Simulation summary

| crystal | symmetry | case | functional | remark | result |
|---|---|---|---|---|---|
| Si3N4/GaN structure with polar interfaces | - | Si atom (bonded to 3 N at 1.75 to 1.83 Å and 1 Si at 2.57 Å; 1.3 Å from the defect's centre; 3.3 Å into the amorphous Si3N4 from the interface at the N face (000-1) of GaN) at an N vacancy (charge +1; 4.0 Å into the amorphous Si3N4 from the interface at the N face (000-1) of GaN) in a stack | HSE06 ΔSCF | atoms' shifts narrowly missed their lab check; one small model of the interface; the frozen core made Si's shifts 12% too large in test molecules | ΔBE(Si 2p) vs. the interior mean of defect-free amorphous Si3N4 -0.45 eV |
| (100) surface of Si0.5Ge0.5 in the 2×1 reconstruction with one H at each end of every dimer | - | etch step (*Si)GeF3 + HF(g) + H2O(g) → *SiH + GeF4(g) + H2O(g) (HF breaking the last Ge-Si back bond, with H2O as the proton's relay; once the site has reacted with 2 HF), Ge site with initial Ge-F bond lengths of 1.73, 1.75 and 1.75 Å and Ge-Si of 2.39 Å, cleavage of the 2.39 Å bond, 1.22 nm² surface cell | HSE06-D3(BJ)//r²SCAN+rVV10 | r2SCAN+rVV10 missed its lab check on barriers; a lower path may exist; may include the relief of strain in an etched pit; one random arrangement of the alloy | reverse barrier from the adsorbed products 2.10 eV |
| monoclinic O2Zr | P21/c | point defect Cd_Zr, charge -1, spin 1/2, about C1 symmetry, nucleus: O with 2 Zr at 1.99 to 2.06 Å and 1 Cd at 2.16 Å, 2.77 Å from the atom with the most spin | PBEsol on HSE06 geometries | this charge is never the stable one | ¹⁷O Fermi contact term -9.97 MHz; ¹⁷O dipolar hyperfine coupling T (A∥ = a_iso + 2T) -8.60 MHz; e²qQ/h for ¹⁷O -1.76 MHz; integrated spin magnetization in the atom's Voronoi volume 0.054 electrons |
| the reaction CH3CH(CH3)OH* → CH3CH(CH3)O* + H* on Ir(111) precovered with 1.9 (EtCp) per nm² | - | 1.61 nm² cell | rev-vdW-DF2 | this method missed its lab check on clean surfaces' barriers | activation barrier relative to the adsorbed reactant 0.53 eV |